extra antimony atom in sp² amorphous BN, charge state -1, EF at midgap, averaged over the lowest-energy site of each cell / HSE06 on r2SCAN geometries (remark: not checked against measurements; the glass is a bond-switching model; the guest binds to a flaw of the glass in some cells; an electronic state is unsure; the glass settled further in some cells) / E_sol vs. isolated Sb atom -0.98 eV
a 6-layer stack of MoS2 in AbA BcB CaC BcB AbA BcB stacking, sites lettered from the bottom, anions in capitals / HSE06-D3(BJ) on r2SCAN+rVV10 geometries (remark: not checked against measurements) / electrostatic potential jump from the vacuum below to the vacuum above -49.4 mV / perpendicular 2D polarization P⊥ (positive from bottom to top) -0.437 pC/m